DFT results

With DFT (r2SCAN), we obtain for orthorhombic La3Pd2Cu3 (No. 63) a per-atom electron population of the occupied La(5d) states of 2.2, an occupied La 5d band center relative to the Fermi level of -2.22 eV, a per-atom electron population of the occupied La(4f) states of 0.2, an occupied La 4f band center relative to the Fermi level of -2.17 eV, a per-atom electron population of the occupied Pd(4d) states of 9.3 and an occupied Pd 4d band center relative to the Fermi level of -3.39 eV. With r²SCAN+rVV10, we obtain for triclinic AgH2Cl4 (No. 2) a largest sphere-integrated spin magnetic moment of 0.37 Bohr magnetons. Calculations on Au4GaSnSb2 (I4/mmm) with DFT (r2SCAN) yield an atomic volume of 22.3 Å³ per atom. With DFT (r2SCAN), we obtain for orthorhombic CsUPuO6 (No. 74) a net magnetization of 0.33 μ_B/atom.